Simulation summary

LuTe<sub>3</sub>Y in R-3, rhombohedral | r2SCAN+rVV10 | theoretical Kane energy parameter of the lowest vertical band-to-band transition 1.70 eV | theoretical optical absorption edge minus bandgap 0.26 eV